DFT results

ωB97M-V//ωB97X-D3(BJ) run on gaseous V(NHMe)3, name: tris(methylamido)vanadium (remark: not checked against measurements) finished: adiabatic ionization energy = 6.34 eV
optB88-vdW//rev-vdW-DF2 run on HCO on the hfac-covered Rh(211) surface (1.7 hfac nm⁻²), 1.78 nm² cell, hfac: hexafluoroacetylacetonate (remark: the same calculation in rev-vdW-DF2 missed its lab check on clean surfaces; the layer has a lower arrangement that the search missed; the search may have missed a lower arrangement of the layer; the clean surface's cell may differ in width) finished: change in adsorption energy from the clean surface (positive if weaker) = -0.18 eV
HSE06 run on N_O + H near the interface of amorphous Al₂O₃ on amorphous InGa₃Zn₂O₈, 0.2 angstroms inside the InGa₃Zn₂O₈ (amorphous) from interface 1 (remark: one site in one model; the passivant doesn't stay bonded at the defect; this method missed its lab check) finished: isotropic N-14 hyperfine coupling of the atom with the most spin (charge state +5) = 13.2 MHz
PBEsol on HSE06 geometries run on β-gallium oxide, vacancy-vacancy pair (Vac_O–Vac_O), charge +1, spin 1/2, on the O site with 3 Ga at a mean 1.91 Å and the O site with 3 Ga at a mean 1.87 Å, about C1 symmetry, nucleus: Ga with 2 O at 1.90 to 1.92 Å and 1 Ga at 2.56 Å, with the most spin (remark: this charge is never the stable one; the isotropic part lacks core polarization) finished: isotropic ⁶⁹Ga hyperfine coupling a = 375 MHz, axial ⁶⁹Ga hyperfine coupling b (A∥ = a + 2b) = 58.9 MHz
r2SCAN run on amorphous In-Ga-Zn-O (In:Ga:Zn = 2:1:1), O atom (bonded to 2 In, 1 Ga and 1 Zn; 2.79 Å from the defect) at interstitial H (charge -1; as H on metal; nearest metals Ga at 1.6 Å, In at 2.6 Å, Ga at 2.7 Å, Zn at 2.7 Å and Ga at 2.8 Å) (remark: not checked against measurements; a learned potential made the glass; usually not the lowest form at this charge; without the cell's charged background, about 0.2 eV higher per unit of positive charge; with the core hole its sign may differ) finished: initial-state O 1s binding-energy shift (relative to its element's mean in the defect-free film) = 0.48 eV, initial-state O 1s binding-energy shift (relative to the same atom without the defect) = -0.02 eV
r2SCAN run on tantalum disilicide (P6₂22, no. 180), vacancy-assisted Bi migration, substitutional on the Si site, paired with V_Si (remark: this method missed its lab check) finished: activation energy of diffusion at a fixed vacancy concentration = 0.48 eV
r2SCAN run on NbC (Fm-3m), Mg migration by the vacancy mechanism, on Nb's site, paired with a vacancy of Nb (remark: not checked against measurements; activation energies built on it missed their lab check) finished: migration barrier (in all three dimensions) = 4.95 eV, top of the highest hop in which the guest moves (above the lowest guest-vacancy pair) = 2.75 eV
r2SCAN run on Ga vacancy containing 2 extra H near the interface of an amorphous Al₂O₃ film on amorphous InGaZnO₄, 2.2 angstroms inside the InGaZnO₄ (amorphous) from interface 1 (remark: one site in one model; an unsure charge correction; the passivant doesn't stay bonded at the defect; includes a wider rearrangement of the stack; not checked against measurements) finished: binding energy (positive if bound) relative to 2 separate atoms of interstitial H 4.7 Å into the amorphous InGaZnO4 (Fermi level at mid-gap of amorphous InGaZnO4) = 0.60 eV, binding energy (positive if bound) relative to 2 separate atoms of interstitial H 4.7 Å into the amorphous InGaZnO4 (Fermi level at the CBM of amorphous InGaZnO4) = 1.05 eV
r2SCAN with HSE06 band edges run on inverse spinel zinc orthostannate (P4₁22, no. 91), Zn-site Mo (Mo_Zn), site 4a, first coordination shell 6 × O, average site–O distance 2.13 Å (remark: a lower state may be missing; less sure for a partly filled d or f shell; the host's gap may be too narrow) finished: transition level above valence band (+2/+1) = 2.32 eV, transition level below conduction band (+2/+1) = 0.95 eV
r2SCAN+rVV10 on rescaled rev-vdW-DF2 geometries run on substitutional Ge at the Ni site 5.0 Å below the Ni/Si-terminated NiSi(010) surface, lattice parameters b < a < c (remark: the same calculation in rev-vdW-DF2 missed its lab check on pure metals) finished: substitution energy (Ge taken from solid Ge, Ni returned to ferromagnetic solid Ni) = 3.32 eV
r2SCAN+rVV10 run on short-circuited Ru(0001)/wurtzite Al₀.₆₇Sc₀.₃₃N(0001)/Ru(0001) capacitor, 8 cation planes thick, ordered alloy with zigzag chains of the rarer cation, hcp Ru strained to fit the film, abrupt single-domain model, polarized from bottom to top, with one N moved from the film's outermost layer into the electrode at the top interface, one per 83 Å², neutral cell (remark: not checked against measurements) finished: energy to move that N into the electrode = 3.16 eV, number of electrons that the defect gives the bottom electrode's own atoms (Bader) = 0.06, number of electrons that the defect gives the top electrode's own atoms (Bader) = 0.40, Bader charge of the moved N = -0.98 e, depth of the moved N past the electrode's first metal plane = 0.59 Å
rev-vdW-DF2 run on reaction Mo(N(CH3)2)4* → Mo(CH3NCH2)(N(CH3)2)3* + H* on Si-terminated Mo5Si3(110) (remark: this method puts whole depositions too far uphill) finished: reaction energy (each species adsorbed separately) = -0.48 eV